half-Heusler LiZnP by r²SCAN+rVV10 => magnetic moment 0.00 μB per atom